DFT results

DFT-r2SCAN predicts that interstitial boron diffusion in orthorhombic Ni2Si (Pnma, orthorhombic) (B surrounded by 5 Ni and 2 Si at the rate-determining saddle point for three-dimensional diffusion) has a minimum B-Ni distance of 1.78 Å, a minimum B-Si distance of 2.19 Å, a separation of the boron atom from the closest ideal B-neighboring nickel lattice site of 1.25 Å and a boron hopping distance of 2.62 Å.